monoclinic Ag$_2$Na$_4$Rb$_2$S$_3$O in Pm by r²SCAN+D3(BJ) → mean electronic relative permittivity 3.451, long-wavelength refractive index (mean over directions) 1.858
Be3CdSeTe3 in R3m, on the lattice of Be3ZnSeTe3 by PBEsol (remark: doubtful) → mean electronic relative permittivity 7.841, long-wavelength refractive index (mean over directions) 2.800
rhombohedral Zn$_3$CaBa$_2$O$_3$S$_3$ in R3, (0001) plane strained biaxially by -4.5% by r²SCAN+D3(BJ) → mean electronic relative permittivity 4.629, long-wavelength refractive index (mean over directions) 2.152, birefringence (extraordinary less ordinary index) -0.154
monoclinic AuRb$_4$I$_2$Cl in P2/m by r2SCAN → mean electronic relative permittivity 2.779, long-wavelength refractive index (mean over directions) 1.667
monoclinic CdLi$_2$SiS$_3$Te in Cm by PBEsol → mean electronic relative permittivity 5.681, long-wavelength refractive index (mean over directions) 2.383
monoclinic Ga$_2$Ca$_3$As$_4$ in C2/c, in the Ca$_3$Ga$_2$P$_4$ lattice by PBEsol (remark: doubtful) → mean electronic relative permittivity 12.08, long-wavelength refractive index (mean over directions) 3.476
rhombohedral Sr$_2$SbBr in R-3m by PBEsol (remark: doubtful) → mean electronic relative permittivity 6.862, long-wavelength refractive index (mean over directions) 2.619
AgAl3As2Se2 in P-4m2 by PBEsol (remark: doubtful) → mean electronic relative permittivity 8.454, long-wavelength refractive index (mean over directions) 2.908
orthorhombic ordered Zr$_{1.5}$Ti$_{0.5}$N$_2$O in Amm2 by AM05 → mean electronic relative permittivity 6.671, long-wavelength refractive index (mean over directions) 2.583
orthorhombic Be$_4$MgS$_2$Se$_3$ in Imm2, in the CdBe$_4$S$_2$Se$_3$ lattice by r²SCAN+D4 → mean electronic relative permittivity 5.088, long-wavelength refractive index (mean over directions) 2.256
K3H2F in P-3m1 by r2SCAN → mean electronic relative permittivity 2.353, long-wavelength refractive index (mean over directions) 1.534, birefringence (extraordinary less ordinary index) -0.012
monoclinic Au$_2$AgRbSe$_2$ in C2/m, in the CsAgAu$_2$Se$_2$ lattice by HLE16 → mean electronic relative permittivity 3.609, long-wavelength refractive index (mean over directions) 1.900
monoclinic In$_2$TlKCl$_4$ in P2/m, in the RbTlIn$_2$Cl$_4$ lattice by PBEsol → mean electronic relative permittivity 4.241, long-wavelength refractive index (mean over directions) 2.059
tetragonal ordered Sr$_{0.5}$Ca$_{0.5}$WO$_4$ in I-4 by AM05 → mean electronic relative permittivity 3.673, long-wavelength refractive index (mean over directions) 1.917, birefringence (extraordinary less ordinary index) 0.013
cubic ZnBe$_3$Se$_4$ in P-43m by PBEsol → mean electronic relative permittivity 6.411, long-wavelength refractive index (mean over directions) 2.532, birefringence (extraordinary less ordinary index) 0.000
cubic ordered Mg$_{0.75}$Zn$_{0.25}$Se in P-43m, at 10 GPa by LDA → mean electronic relative permittivity 5.385, long-wavelength refractive index (mean over directions) 2.321, birefringence (extraordinary less ordinary index) 0.000